{"formula": "amorphous InGaZnO4 with 6.9 OH per nm²", "case": "band of the O-H stretch of weakly hydrogen-bonded OH bonded to Ga (one mode per cell) at the reacting site before the step O-H* + TiCl4 → O-TiCl3* + HCl, 1.2 nm² cell", "xc": "DFT-PBEsol", "remark": "not checked against measurements; one small patch, and a learned potential made the glass; rough, from few k-points", "per-cell infrared absorption intensity summed over x and y in the surface plane [km/mol]": 420}
{"formula": "β-Si3N4(0001) with NH2 and NH coverages of 6.0 and 6.0 nm⁻²", "case": "band of the Si-N stretch of NH2 bonded to Hf and Si (mixed with the motion of the slab's own bonds; 5 modes per cell) at the reacting site before the step N-HfCl3* + NH3 → N-HfCl2(NH2)* + HCl (earlier: HfCl4 binds at N-H and loses Cl as HCl), cell area 1.5 nm²", "xc": "rev-vdW-DF2", "remark": "not checked against measurements", "infrared intensity I⊥ (per cell, field perpendicular to the surface plane) [km/mol]": 130}
{"formula": "hydroxylated α-cristobalite SiO2(101) (single silanols, 4.9 OH/nm²)", "case": "band of the bend of OH bonded to B (mixed with the symmetric B-O stretch of OH bonded to B; the 3rd highest in wavenumber of 3 such; one mode per cell) at the reacting site before the step B-O-H* + Hf(NMe2)4 → B-O-Hf(NMe2)3* + HNMe2 (earlier: BCl3 binds at O-H and loses Cl as HCl, then H2O replaces the grafted group's Cl with OH, releasing HCl (twice)), cell area 1.6 nm²", "xc": "r²SCAN+rVV10", "remark": "not checked against measurements", "infrared intensity I⊥ (per cell, field perpendicular to the surface plane) [km/mol]": 25}
{"formula": "Ru(0001) with no preadsorbed species", "case": "band of the skeletal bend at C bonded to two C and N (mixed with the skeletal bend at CH bonded to two C and Ru; the highest in wavenumber of 3 such; one mode per cell) at the reacting site after the step aniline → NHPh* + H* (aniline dissociates at a bond to H), cell area 1.0 nm²", "xc": "DFT-PBEsol", "remark": "not checked against measurements; the product may have lower forms", "infrared intensity I⊥ (per cell, field perpendicular to the surface plane) [km/mol]": 0.2}